[PBE0] KRbAu2 (space group Fm-3m), neutral Au vacancy, 32-atom cell (remark: doubtful: the k-mesh, or the interpolation on it, may be too coarse): net magnetic moment of the simulation cell (spin only) = 1 μB, maximum spin magnetic moment on a single atom = 0.005 μB
[revPBE] GaAlIn4P4As2 (space group P2), Si-for-As substitution, 1/4 substitution (remark: doubtful): net magnetic moment of the simulation cell (spin only) = 0.330 μB, maximum spin magnetic moment on a single atom = 0.118 μB